{"compound": "low-density a-InGaZnO4 (ρ = 4.75 g/cm³)", "system": "O atom (bonded to 1 In and 2 Ga; 2.78 Å from the defect) at interstitial H (charge -1; as a hydroxyl; nearest metals Zn at 2.3 Å, In at 2.6 Å, In at 2.7 Å, In at 2.8 Å and Ga at 2.9 Å)", "method": "LAK on r²SCAN geometries", "remark": "such values missed their lab check; a learned potential made the glass; metals trap two of the electrons, and in HSE06 such forms are almost never as stable as charge +1; includes a lasting rearrangement of the glass", "quadrupole coupling C_Q of ¹⁷O [MHz]": 5.17}
{"compound": "cyclo[C(CHC)CCCHCHCH]_ad → CCHCHCHC(C)CHC_ad on the (0001) surface of Ru", "method": "optB88-vdW//rev-vdW-DF2", "remark": "the same calculation in rev-vdW-DF2 missed its lab check", "activation barrier from the adsorbed reactant [eV]": 0.99}
{"compound": "reaction Mo(CH2CHCH2)Cp(CO)2* → Mo(cyclo[CCHCHCHCH])(CH2CHCH2)(CO)2* + H* on Mo(110) precovered with 1.7 (Cp) per nm²", "system": "1.75 nm² cell", "method": "harmonic transition-state theory on RPBE//rev-vdW-DF2", "remark": "an adsorbed state may be short-lived; may be too fast, as any rise to the separated fragments isn't counted", "log10 of the forward rate constant in s⁻¹ (200 °C)": -4.1, "log10 of the forward rate constant in s⁻¹ (300 °C)": -1.2, "log10 of the forward rate constant in s⁻¹ (400 °C)": 0.9}
{"compound": "the gas-phase dissociation InCl2(NiPr2) → InCl2 + NiPr2", "method": "r²SCAN-D4//ωB97X-D3(BJ)", "remark": "not checked against measurements", "bond dissociation energy at 0 K [eV]": 2.14}
{"compound": "coherent epitaxial Re layer on clean MgO(100)", "method": "rev-vdW-DF2", "remark": "the same calculation in r2SCAN+rVV10 missed its lab check on wetting", "energy per atom to add monolayer 1 from the unstrained bulk metal (negative if it wets) [eV]": 4.01, "energy per atom to add monolayer 2 from the unstrained bulk metal [eV]": -1.47, "energy per atom to add monolayer 3 from the unstrained bulk metal [eV]": 1.10, "change in surface energy from the first monolayer, against the bulk metal [J/m²]": 7.30, "binding energy per atom of the first monolayer against free atoms (positive if bound) [eV]": 4.07}
{"compound": "bond-breaking step that turns adsorbed ScHCl2 into adsorbed ScCl2 plus hydrogen adatom on Al/Sc-terminated Al3Sc(111)", "method": "harmonic transition-state theory on RPBE//rev-vdW-DF2", "log10 of the forward rate constant in s⁻¹ (200 °C)": 11.8, "log10 of the forward rate constant in s⁻¹ (300 °C)": 12.0, "log10 of the forward rate constant in s⁻¹ (400 °C)": 12.2, "log10 of the backward rate constant in s⁻¹ (300 °C, per site at unit coverages)": 10.8}
{"compound": "free pair of neutral boron and mercury atoms", "system": "lowest electronic state found, head-on collision, by centre-of-mass energy", "method": "scalar-relativistic ωB97M-V", "remark": "not checked against measurements", "distance of closest approach (at 1 eV) [Å]": 1.797, "distance of closest approach (at 3 eV) [Å]": 1.609, "distance of closest approach (at 10 eV) [Å]": 1.361, "distance of closest approach (at 30 eV) [Å]": 1.115, "distance of closest approach (at 100 eV) [Å]": 0.857, "distance of closest approach (at 300 eV) [Å]": 0.644}
{"compound": "K interstitial in a-Si2N2O", "system": "charge +1, Fermi level at mid-gap, mean over cells' lowest sites", "method": "DFT (r2SCAN)", "remark": "not checked against measurements; a learned potential made the glass; the guest binds to a flaw of the glass in some cells; the glass settled further in some cells", "solution energy (against bulk K) [eV]": -1.40, "solution energy (against a free K atom) [eV]": -2.25}
{"compound": "bulk Sc2O3", "space_group": "Ia-3", "system": "etch reaction 1/2 Sc2O3(s) + 3 Hacac(g) → Sc(acac)3(g) + 1.5 H2O(g)", "method": "r²SCAN+rVV10", "overall reaction energy per atom removed [eV]": -0.13}
{"compound": "a-MoO3 surface (4.1 OH nm⁻²) representing the native oxide of molybdenum", "system": "reaction O-H* + Ru(EtCp)(NC4H4) → O-Ru(EtCp)* + pyrrole (Ru(EtCp)(NC4H4) = (ethylcyclopentadienyl)(pyrrolyl)ruthenium), 1.46 nm² cell", "method": "HSE06-D3(BJ)//r²SCAN+rVV10", "remark": "r2SCAN+rVV10 missed its lab check on barriers; from a constrained structure, not a true saddle; one patch of a glass that a learned potential made", "activation barrier (from the adsorbed state) [eV]": 1.06, "transition-state energy (relative to the separated reactants) [eV]": -0.28}
{"compound": "PtZr6Sb2", "space_group": "P-62m", "system": "r2SCAN structure", "method": "r²SCAN + SOC", "ballistic conductance per area (across the (0001) plane) [×10¹⁵ S/m²]": 0.713, "ballistic conductance per area (across the (10-10) plane) [×10¹⁵ S/m²]": 0.196, "ballistic conductance per area (across the (11-20) plane) [×10¹⁵ S/m²]": 0.197, "ballistic conductance per area (across the (10-11) plane) [×10¹⁵ S/m²]": 0.634}
{"compound": "substitutional Al_Ti in the a-HfO2-based stack between TiN(111) electrodes, O excess 5.2 nm⁻²", "system": "in the electrode's outer plane at interface 1, at a site bonded to 3 N + 3 O, 8.6×10¹³ per cm²", "method": "hybrid DFT (HSE06)", "remark": "one site in one model; run without spin", "Bader charge of the Al atom [e]": 2.56}